First-principles data

An H atom (neighbours Zn at 1.70 Å (which has 4 O), In at 1.82 Å (4 O); nearest O at 2.44 and 2.82 Å) at an O vacancy holding one H (charge 0; as H on metal; the missing O was bonded to 2 In, 1 Ga and 1 Zn; nearest metals In at 1.6 Å, Ga at 2.3 Å, Zn at 2.3 Å, In at 2.4 Å and Ga at 3.4 Å) in amorphous InGaZnO4 (cooled at 3 K/ps) was studied in LAK on r2SCAN geometries (remark: a learned potential made the glass; it may ionize in a larger cell; this form is never the stable one in HSE06), where its atomic s spin population ρs in the PAW sphere equals 0.026 electrons.
Within LAK on r2SCAN geometries, an O atom (neighbours Ga at 1.84 Å (which has 5 O), Zn at 2.00 Å (5 O), In at 2.20 Å (5 O), In at 2.20 Å (6 O); 2.96 Å from the defect) at an O vacancy (charge +1; the missing O was bonded to 2 In and 2 Ga; nearest metals In at 2.0 Å, In at 2.4 Å, Ga at 2.4 Å, Ga at 2.7 Å and Zn at 3.1 Å) in amorphous In-Ga-Zn-O (In:Ga:Zn = 2:3:1) (remark: a learned potential made the glass; it may ionize in a larger cell; this form is never the stable one in HSE06) is found to have an atomic s spin population ρs in the PAW sphere of 0.006 electrons and a p-orbital spin population in the atom's PAW sphere of 0.038 electrons.
A Ti atom (bonded to 4 F, and to Rh of the surface) of intact adsorbed TiF4 on clean (111) surface of rhodium (at a coverage of 1.01/nm²) was studied in PBEsol ΔSCF on r2SCAN+rVV10 geometries (remark: not checked against measurements; less sure for a transition metal in a compound), where its XPS chemical shift of Ti 2p3/2 vs. Ti bonded to 4 F in TiF4(g) (adsorbate-free surface work function added) equals -5.80 eV.
The reaction O-H* + Ru(PhEt)(Et-chd) → O-Ru(PhEt)(Et-chd·H)* (Ru(PhEt)(Et-chd) = (1-ethyl-1,4-cyclohexadiene)(ethylbenzene)ruthenium) at a full inhibitor layer of trimethoxy(propyl)silane (bound by Si(nPr)(OMe)3 + H* → SiC5H13O2* + CH4O; 2.8 per nm²) on amorphous SiO2 with 4.1 OH per nm² (1.45 nm² cell) was studied in HSE06-D3(BJ)//r2SCAN+rVV10 (remark: not checked against measurements; a structure isn't fully relaxed; crowded by its periodic images; from a constrained structure, not a true saddle; one patch of a glass that a learned potential made; the slab has a lower form), where its ETS − EIS, with the adsorbed state as initial state (IS) equals 6.34 eV.
solid Ga(dmae)2Cl (molecular crystal, space group Pna21, 4 formula units per primitive cell, an ordered model of a disordered crystal) was studied in rev-vdW-DF2 (remark: this method missed its lab check on differences between like compounds; probably too high, as the crystal has no thermal expansion or disorder), where its entropy change on sublimation at 298 K and 1 bar equals 206 J/(mol K).
an isolated system of one neutral fluorine atom and one neutral krypton atom (collision: head-on, energy: CM frame, electronic state: lowest found) was studied in scalar-relativistic ωB97M-V (remark: not checked against measurements), where its apsis of the collision at 1 eV equals 1.832 angstrom, its apsis of the collision at 3 eV equals 1.620 angstrom, its apsis of the collision at 10 eV equals 1.349 angstrom, its apsis of the collision at 30 eV equals 1.102 angstrom, its apsis of the collision at 100 eV equals 0.862 angstrom and its apsis of the collision at 300 eV equals 0.654 angstrom.
interstitial molecular O2 in amorphous In-Ga-Zn-O with In:Ga:Zn of 1:3:6 (adjacent to a void, where the charge 0 state is a triplet O2 molecule with no metal bound to either O) was studied in HSE06 (remark: a learned potential made the glass; not checked against measurements, and a related check on crystals missed; one site in one model; includes a lasting rearrangement of the glass), where its (2−/0) CTL below the CBM equals 0.81 eV, its (1−/0) CTL below the CBM equals 0.89 eV and its (2−/1−) CTL below the CBM equals 0.73 eV.
the gas-phase protolysis Si(CH3)3(N(CH3)2) + HCl → SiCl(CH3)2(N(CH3)2) + CH4 was studied in transition-state theory with Eckart tunneling on CCSD(T)//ωB97X-D3(BJ) (remark: the same calculation in ωB97M-V missed its lab check on rates), where its log₁₀[k∞(100 °C)/(cm³ molec⁻¹ s⁻¹)] equals -33.5, its log₁₀[k∞(200 °C)/(cm³ molec⁻¹ s⁻¹)] equals -29.4, its log₁₀[k∞(300 °C)/(cm³ molec⁻¹ s⁻¹)] equals -26.7 and its log₁₀[k∞(400 °C)/(cm³ molec⁻¹ s⁻¹)] equals -24.7.
An O atom (of a hydroxyl; neighbours In at 2.21 Å (which has 6 O), In at 2.32 Å (6 O), In at 2.34 Å (5 O); H at 0.993 Å; 0.99 Å from the defect) at interstitial H (charge +1; as a hydroxyl; nearest metals In at 2.5 Å, Ga at 2.7 Å, In at 2.7 Å, In at 2.9 Å and Ga at 2.9 Å) in amorphous In-Ga-Zn oxide (In:Ga:Zn = 2:1:2) (1 eV broadening, energy scale calibrated to ZnO's measured peak) was studied in LAK with a full core hole on r2SCAN geometries (remark: such values missed their lab check; a learned potential made the glass), where its O K-edge XANES onset energy at σ = 0.25 Mb equals 533.35 eV, its O K-edge XAS centroid (528–548 eV) equals 539.09 eV, its position of the 1st of 2 absorption peaks at the O K edge equals 534.9 eV and its O K-edge absorption peak energy (2nd of 2 peaks) equals 538.6 eV.
The reaction Hf(NMe2)4 → HfC6H18N3* + C2H6N(H)* (in which the surface's O-H bond parts, with what it took from the surface in brackets; Hf(NMe2)4 = tetrakis(dimethylamido)hafnium) on hydroxylated monoclinic HfO2(-111) surface with 2.3 terminal and 2.3 bridging OH groups per nm² (1.31 nm² surface unit cell, gas-phase pressure of 10 Pa) was studied in transition-state theory on ωB97M-V//r2SCAN+rVV10 (remark: r2SCAN+rVV10 missed its lab check on sticking probabilities; with estimated vibrations), where its log10(r_net / s⁻¹) per site at 150 °C, competing reactions neglected equals -2.5, its log10(r_net / s⁻¹) per site at 250 °C, competing reactions neglected equals 0.4, its log10(r_net / s⁻¹) per site at 350 °C, competing reactions neglected equals 2.4 and its log10(r_net / s⁻¹) per site at 450 °C, competing reactions neglected equals 3.6.
An O atom (bonded to 3 Ga; 3.16 Å from the defect) at interstitial H (charge -1; as a hydroxyl; nearest metals Ga at 2.5 Å, Ga at 2.5 Å, Ga at 2.6 Å, Ga at 2.7 Å and Ga at 2.7 Å) in amorphous Ga2O3 was studied in r²SCAN (remark: such values missed their lab check; a learned potential made the glass; metals trap two of the electrons, and in HSE06 such forms are almost never as stable as charge +1; includes a lasting rearrangement of the glass), where its C_Q(¹⁷O) equals 4.71 MHz and its quadrupolar asymmetry parameter ηQ equals 0.45.
a 180° domain wall of (010) orientation in ZrO2 in its polar orthorhombic Pca2_1 structure (Pbca-like wall (tetragonal pattern reversed, polar layers in register), +2% biaxial strain across the polar axis) was studied in LDA on r2SCAN+rVV10 geometries (remark: not checked against measurements), where its wall energy equals 0.7 mJ/m² and its wall-migration energy barrier for a single step of the entire wall, with O moving across the cation plane equals 203.1 mJ/m².
Within transition-state theory on optB88-vdW//r2SCAN+rVV10, MoCl5 adsorbed on a full inhibitor layer of (dimethylamino)trimethylsilane (bound by SiMe3(NMe2) + H* → SiC3H9* + C2H7N; 2.0 per nm²), less one molecule per cell, on β-Si3N4(0001) with surface group densities of 6.0 nm⁻² (OH) and 6.0 nm⁻² (NH) (1.50 nm² periodic slab model) (remark: not checked against measurements; the slab has a lower form; with estimated vibrations) is found to have a kB T² d ln k_des/dT for molecular desorption at 400 °C of 1.46 eV, a log10(k_des/s⁻¹) for molecular desorption at 250 °C of 3.5, a log10(k_des/s⁻¹) for molecular desorption at 400 °C of 6.7 and a log10(k_des/s⁻¹) for molecular desorption at 550 °C of 8.6.
cleavage of the Si–O bond in Si(OSiH3)2(CH3)-OSiH3, a molecular model of low-k organosilicate glass, by the F⁻ ion in water (3 added explicit waters, c(etchant) = 1 mol/L, along the associative path) was studied in ωB97M-V/SMD//B3LYP-D4 (remark: this method missed its lab check), where its relative Gibbs energy of the pre-reactive complex (25 °C, separated reactants as zero) equals 44.5 kJ/mol, its G_rel of the 1st TS (forming Si–F bond, 25 °C, zero at separated reactants) equals 55.0 kJ/mol, its relative Gibbs energy of the intermediate adduct (25 °C, separated reactants taken as zero) equals 46.2 kJ/mol, its ΔG(isolated reactants → transition state 2) for cleavage of the Si–O bond at 25 °C equals 79.4 kJ/mol and its relative Gibbs energy of the post-reaction complex (25 °C, separated reactants as zero) equals 62.7 kJ/mol.
Within scalar-relativistic Hartree-Fock, an isolated system of one neutral oxygen atom and one neutral iodine atom (lowest state found, referenced to the free atoms) (remark: not checked against measurements) is found to have an interaction energy ΔE_int at 1.1 Å of 44.31 eV, an interaction energy ΔE_int at 1.2 Å of 25.59 eV, an interaction energy ΔE_int at 1.3 Å of 14.28 eV, an interaction energy ΔE_int at 1.4 Å of 7.629 eV, an interaction energy ΔE_int at 1.5 Å of 3.854 eV and an interaction energy ΔE_int at 1.6 Å of 1.797 eV.
AlB2-type lutetium diboride (space group P6/mmm) was studied in r2SCAN + Boltzmann transport with electron-phonon scattering (remark: this method missed its lab check), where its ρa(295 K), phonon-limited equals 9.83 micro-ohm cm, its phonon-limited electrical resistivity along c at 295 K equals 10.0 micro-ohm cm, its resistivity due to phonon scattering at T = 295 K (1/σ_avg, with σ averaged over directions) equals 9.90 micro-ohm cm and its EMFP at 295 K (ρλ product / phonon-limited resistivity) equals 11.1 nm.
Within PBEsol on r2SCAN geometries, amorphous NbN with one Nb atom replaced by Ir (site-averaged) (remark: not checked against measurements; a learned potential made the glass) is found to have a substitution energy relative to bulk Ir and bulk Nb of 2.86 eV.
Within PBEsol, the band of the bend of OH bonded to two Al (the 3rd highest in wavenumber of 4 such; 2 modes per cell) at the reacting site after the step O-H* + Hf(MeCp)2Me(OMe) → O-Hf(MeCp)2(OMe)* + CH4 on hydroxylated alpha-Al2O3 (0001) carrying 15.3 × 10¹⁴ bridging OH/cm² (slab model with a cell area of 1.4 nm²) (remark: such values missed their lab check in r2SCAN+rVV10; the product may have lower forms; less sure, as it couples to atoms that were held) is found to have an intensity-weighted band center in the harmonic approximation of 685 cm^-1.
Within HSE06, C-for-N substitution in a suspended h-BN monolayer (remark: such sites, shapes and spins missed their lab check) is found to have a net spin polarization N_↑ − N_↓ in the +1 charge state of 0.0 Bohr magnetons, a nearest-neighbor distance of the C atom (to B) in the +1 charge state of 1.53 angstrom, a Bader charge of the C atom in charge state +1 of -1.89 e, a net spin polarization N_↑ − N_↓ in the 0 charge state of 1 Bohr magnetons, a nearest-neighbor distance of the C atom (to B) in the 0 charge state of 1.51 angstrom and a Bader charge of the C atom in charge state 0 of -2.13 e.
Within HSE06, a gallium-on-carbon substitution in 4H-carborundum (at the 2b Wyckoff position with 4 Si nearest neighbours, average distance 1.88 Å) (remark: not checked against measurements) is found to have a zero-phonon line (ZPL) for hole capture at q = -1 of 1.65 eV, a structural relaxation energy after a defect of charge -1 captures a hole of 0.35 eV, a mean phonon energy ħω for hole capture at q = -1 of 83 meV, a Huang–Rhys factor (lower bound) for hole capture in the -1 charge state of 4.2, a classical energy barrier for hole capture by multiphonon emission at charge -1 of 1.20 eV and a PL band maximum ħω_max for radiative capture of a VBM hole in charge state -1 of 1.30 eV.
the reaction of adsorbed Mo(NH)Cl4 with adsorbed H to produce adsorbed Mo(NH)Cl3 and HCl on the Mo/N-terminated (001) surface of β-Mo2N was studied in harmonic transition-state theory on RPBE//rev-vdW-DF2 (remark: close to its periodic image, so may depend on the cell's size; only an estimate, as no saddle converged), where its log10 k_fwd (s⁻¹ per site, unit coverages) at 200 °C equals -17.8, its log10 k_fwd (s⁻¹ per site, unit coverages) at 300 °C equals -12.0 and its log10 k_fwd (s⁻¹ per site, unit coverages) at 400 °C equals -8.0.
The step along [1-10] on the (110) surface of Ta (space group Im-3m) (unreconstructed, one layer high, from the vicinal (3 3 -2) surface with terraces 4.9 Å wide, for the Ta atom with 9 neighbours within 3.41 Å) was studied in PBEsol, where its outward displacement from the bulk position normal to the vicinal surface equals -0.10 angstrom, its average bond length change relative to bulk equals -1.8 % and its centroid of the occupied d-projected DOS with respect to EF equals -1.53 eV.
the reaction Me-amd* + O* → CH3NC(CH3)NCH2* + OH* on Ru(10-11) (Me-amd: N,N'-dimethylacetamidinate) was studied in optB88-vdW//rev-vdW-DF2 (remark: the same calculation in rev-vdW-DF2 missed its lab check), where its energy barrier measured from the isolated adsorbed reactants equals 1.57 eV.
Within r2SCAN ΔSCF on r2SCAN+rVV10 geometries, an F atom (bonded to Si of the surface; one of 3 alike) of reacted SF4 (split into FS (on Si) and 3 × F (on Si)) on bare Si(100) p(2×2) surface with tilted dimers (at a coverage of 0.85/nm²) (remark: its lab check passed, but had no case like this; other products may be lower) is found to have a F 1s core-level binding energy (CLBE, from the surface's pre-adsorption vacuum level, aligned to one measured peak) of 690.39 eV.
the gas-phase dissociation Co(EtCp)H → CoH + EtCp was studied in ωB97M-V//ωB97X-D3(BJ) (remark: not checked against measurements), where its BDE at 0 K equals 3.14 eV.
an isolated system of one neutral yttrium atom and one neutral platinum atom (lowest state found, referenced to the free atoms) was studied in scalar-relativistic ωB97M-V (remark: not checked against measurements; lacks spin-orbit coupling, which matters here), where its interaction energy ΔE_int at 1.8 Å equals 0.348 eV and its interaction energy ΔE_int at 2 Å equals -3.220 eV.
perovskite CaTiO3:La,Ga (1 La_Ca + 1 Ga_Ti per 8 f.u.) (single stress-free SQS cell, P1, axes apc ≤ bpc ≤ cpc) was studied in PBEsol (remark: not checked against measurements; the cell is polar, so this may be a frozen ferroelectric's response; includes local shifts around the defects), where its polarization estimated from nominal ionic charges equals 4.7 μC/cm².
Within PBE0-D3(BJ)//ωB97X-D3(BJ), H atom elimination from CuHF upon gas-phase electron capture to leave the CuF⁻ anion (remark: not checked against measurements) is found to have a thermodynamic energy threshold E_thr at 0 K of 0.60 eV.
Within PBE0-D3(BJ)//ωB97X-D3(BJ), gaseous TiCp(OMe) (name: (cyclopentadienyl)(methoxo)titanium) (remark: not checked against measurements) is found to have an IE_v of 6.05 eV and an adiabatic ionization energy (AIE) of 5.94 eV.
Within LAK on r2SCAN geometries, an In atom (bonded to 6 O; to 5 O without the defect; 2.63 Å from the defect) at interstitial H (charge -1; as a hydroxyl; nearest metals In at 2.6 Å, In at 2.7 Å, In at 2.8 Å, In at 2.9 Å and In at 2.9 Å) in amorphous In2O3 (remark: such values missed their lab check, which had only other elements; a learned potential made the glass; it may ionize in a larger cell; metals trap two of the electrons, and in HSE06 such forms are almost never as stable as charge +1; includes a lasting rearrangement of the glass) is found to have a ¹¹⁵In NQCC (C_Q) of -332 MHz.
Within harmonic transition-state theory on r2SCAN+rVV10//rev-vdW-DF2, the reaction Ta(N(CH3)2)2(NH2)* → Ta(N(CH3)2)(NH2)* + N(CH3)2* on N-terminated ε-TaN(10-11) (remark: the same calculation in rev-vdW-DF2 missed its lab check on barriers) is found to have a 200 °C forward rate constant, log10(k/s⁻¹) of 4.8, a 300 °C forward rate constant, log10(k/s⁻¹) of 6.1, a 400 °C forward rate constant, log10(k/s⁻¹) of 7.1 and a log10 of the backward rate constant in site⁻¹ s⁻¹ at 300 °C and unit coverages of 3.3.
Within RPBE, an O dangling bond (backed by three Hf) near the interface of amorphous HfO2 on monolayer WS2 (1.4 Å into the amorphous HfO2 from interface 2, total charge 0, reaction: O-H + H′2 → O-H′ + HH′) (remark: one path at one site in one model; more than one step, with one saddle converged; not checked against measurements) is found to have a TS energy vs. isolated neutral passivated site + H2(g) of 1.84 eV.